Calculated properties

Si3Ge (P-4m2) with V on 2.08% of the Si sites (7.5×10²⁰ cm⁻³), ordered alloy, periodic array of neutral dopants, site beside 2 Si and 2 Ge, at the undoped r2SCAN lattice, lowest competing form, site symmetry m
functional: r2SCAN
remark: not checked against measurements
energy relative to the favoured configuration with site symmetry mm2: 0.03 eV
mean radius R_1 of the first coordination shell of V: 2.445 Å
d_min(V–NN): 2.440 Å
maximum nearest-neighbour distance of V: 2.451 Å
V displacement from the substitutional site: 0.02 Å
spin magnetic moment per dopant atom: 1.07 μB

gaseous GaMe2(OiPr), name: isopropoxodimethylgallium
functional: binary-encounter-Bethe (BEB) theory on G0W0 levels//ωB97X-D3(BJ)
remark: not checked against measurements
peak position of the electron-impact ionization cross section: 76 eV

an O vacancy with added H near the interface of amorphous La2O3 on amorphous SiO2, 1.6 Å into the amorphous SiO2 from interface 1
functional: HSE06
remark: one site in one model; not checked against measurements
energy to release H to an interstitial site 3.5 Å into amorphous SiO₂, Fermi level at the CBM of amorphous La₂O₃: 0.38 eV

non-crystalline In–Ga–Zn oxide with [In]:[Ga]:[Zn] = 2:1:1, O atom (bonded to 3 In and 1 Ga; 3.56 Å from the defect) at an O vacancy with one H 2.6 Å away (charge -1; as H on metal; the missing O was bonded to 3 In; the metals nearest to the vacant site are In at 1.7 Å, In at 1.8 Å, In at 2.3 Å, In at 3.1 Å and Ga at 3.4 Å)
functional: r2SCAN
remark: not checked against measurements; a learned potential made the glass; it may ionize in a larger cell; metals trap two of the electrons, and in HSE06 such forms are almost never as stable as charge +1; without the cell's charged background, about 0.2 eV higher per unit of positive charge; with the core hole its sign may differ
O 1s binding energy shift in the initial-state approximation, relative to the O mean in the pristine film: 0.39 eV
initial-state O 1s core-level binding energy shift relative to the same atom in the defect-free structure: -0.08 eV

hydroxylated α-Al₂O₃(0001), with 15.3 bridging OH per nm², reaction O-H* + Zr(OMe)4 → O-Zr(OMe)3* + MeOH (first ligand exchange), slab area 1.37 nm² per cell
functional: HSE06-D3(BJ)//r²SCAN+rVV10
slab LUMO energy relative to vacuum after the reaction step (any gaseous product removed): -0.94 eV

beta-Ga2O3 (space group C2/m), N on O's site next to S on O's site, charge 0, spin 1/2, on the O site with 3 Ga at a mean 1.91 Å and the O site with 3 Ga at a mean 1.87 Å, about C1 symmetry
functional: HSE06
remark: this charge is never the stable one
integrated spin density summed over all Ga sites: -0.01 electrons
integrated spin density summed over all N sites: 0.87 electrons
integrated spin density summed over all O sites: 0.12 electrons
integrated spin density summed over all S sites: 0.02 electrons

fluorinated monoclinic HfO2(001), with 7.6 bridging F per nm², O atom (bonded to C) of intact adsorbed CO, coverage 0.95 per nm²
functional: HSE06 ΔSCF on r²SCAN+rVV10 geometries
remark: not checked against measurements; one of several forms of this termination; the surface is metastable, as it has a lower form; less sure, as electrons probably drifted into a level that the hole pulls down
O 1s core-electron binding energy shift (ΔCEBE) relative to O bound to C in an isolated CO molecule: -0.80 eV

cubic ordered Mg₀.₁₂₅Zn₀.₈₇₅Se (space group F4̄3m), B dopant on a Mg site (B_Mg), alloy with ordered site occupancies
functional: DD-RSH-CAM
remark: a charge may not be stable; a further charge may be stable; this method missed its lab check
upper limit of the stable charge-state range: 1 e
lowest stable charge state: -1 e